According to r2SCAN+D3(BJ), HfS₂Se₂Sn in Cm, monoclinic (-4.5% [001] uniaxial strain, lateral dimensions fixed) has an average distance from each atom to its closest neighbor of 2.565 angstrom, a minimum distance from Sn to its nearest neighbors of 2.595 angstrom and a distance from Sn to its farthest first-shell neighbor of 2.647 angstrom.